Calculated properties

NbTi2Mg (space group P4/mmm), vanadium atom occupying a Ti lattice site, substituted fraction x = 1/16
functional: r2SCAN+SOC
density of states within about 0.4 eV of the Fermi level: 1.210 states/eV per atom

Sc8Si3Te4Se (space group R-3m), Bi atom occupying a Sc lattice site (Bi(Sc)) (next to 3 Si and 3 Te), substituted fraction x = 1/16
functional: r2SCAN+SOC
remark: doubtful: it includes the strain energy of another functional's geometry
substitution energy: 3.12 eV

Al3Li2NiY3 (space group P-62m)
functional: PBEsol
density of states within about 0.4 eV of the Fermi level: 0.824 states/eV per atom

MnNbAs (space group P-62m), (10-10) surface, film 16.7 angstroms in thickness
functional: HSE12s
remark: not the ground state; doubtful: it includes the strain energy of another functional's geometry
surface energy: 1.38 J/m²

Al2Ga4PAs5 (space group Pm), neutral As vacancy (V(As)) (site 5 of 5), 24-site supercell
functional: WC
remark: doubtful: the moment doesn't fit the electron count, so bands are partly filled on this k-mesh
net spin moment of the cell: 0.612 μB
largest spin moment on one atom: 0.045 μB

Cu3InO2 (space group Cmce), (1 1 0) surface, film 6.9 angstroms in thickness
functional: PBEsol
computed band gap: 0.45 eV

CaLaZnIn (space group F-43m), Cd substituting for In, 1 in 8
functional: HSE06
substitution energy: 0.41 eV

Zn3CdMg4O8 (space group P1), neutral Zn vacancy (V(Zn)) (site 2 of 3), supercell size: 32 atoms, reference: pure elements
functional: r2SCAN
formation energy: 6.09 eV

Al4Mg2Sr3 (space group C2/m)
functional: optB88-vdW
density of states within about 0.2 eV of the Fermi level: 0.544 states/eV per atom

InTa4C2As (space group P-6m2), neutral In vacancy (V(In)), supercell size: 32 atoms, reference: pure elements
functional: r2SCAN-L
remark: doubtful: it includes the strain energy of another functional's geometry
formation energy: 1.83 eV

Cd2TeSe (space group Pmc21)
functional: HSE06
electron effective mass: 0.10 electron masses

GaCu2CaGe (space group Imm2), (1 0 0) surface, film 12.0 angstroms in thickness
functional: r2SCAN
work function: 3.49 eV

BaSr4Nb4O15 (space group P3m1)
functional: HSE06
remark: doubtful: the cell and its end members may not have kept one structure
energy of mixing from Ba5Nb4O15 and Sr5Nb4O15 in the P-3m1 structure: -2.171 meV/atom

MoLuO4Cl (space group P-1), (0 1 0) surface, film 11.9 angstroms in thickness
functional: CHGNet 0.3.0 (machine-learned potential)
surface energy: 0.24 J/m²

Ga4InSb5 (space group Imm2), (1 0 0) surface, film 8.8 angstroms in thickness
functional: HSE06
electron affinity: 3.76 eV

PbClI (space group P3m1), two-dimensional structure, number of layers: 2
functional: vdW-DF-cx
remark: doubtful
electron affinity: 3.52 eV

FeMnSr2O6 (space group P4/mmm), neutral Sr vacancy (V(Sr)), 40-site supercell
functional: HSE06
density of states within about 0.4 eV of the Fermi level: 0.103 states/eV per atom
spin polarisation near the Fermi level: 11.45 %
net spin moment of the cell: 26.14 μB
largest spin moment on one atom: 3.314 μB

Ru3Nb (space group P63/mmc), (0001) surface, film 8.7 angstroms in thickness
functional: PBEsol
density of states within about 0.2 eV of the Fermi level: 0.972 states/eV per atom

NiHf2Si2 (space group C2/m), neutral Hf vacancy (V(Hf)) (8-fold site), supercell size: 30 atoms, reference: pure elements
functional: HSE06
remark: doubtful: it includes the strain energy of another functional's geometry
formation energy: 4.12 eV

MgSc2Ni (space group P4/mmm), (110) surface, 9.0 Å film
functional: r2SCAN+rVV10
surface energy: 1.36 J/m²

Pd3Si4 (space group C2/m)
functional: MACE-MPA-0 (machine-learned potential)
formation energy: -0.31 eV per atom

NiCo14Ir (space group P4/mmm), neutral Co vacancy (V(Co)) (site 1 of 5), 32-site supercell
functional: r2SCAN
density of states within about 0.4 eV of the Fermi level: 0.828 states/eV per atom
spin polarisation near the Fermi level: -65.69 %
net spin moment of the cell: 53.59 μB
largest spin moment on one atom: 2.003 μB

CuNi2Co2, (10-10)-oriented film, approximately 8 Å thick, indexed in the unit cell of the ordered structure
functional: HSE12s
density of states within about 0.2 eV of the Fermi level: 0.225 states/eV per atom
spin polarisation near the Fermi level: 7.31 %
largest spin moment on one atom: 2.521 μB

Ag6Cu (space group I4/mmm), neutral N interstitial, 35-atom cell
functional: v2-sregTM
density of states within about 0.4 eV of the Fermi level: 0.283 states/eV per atom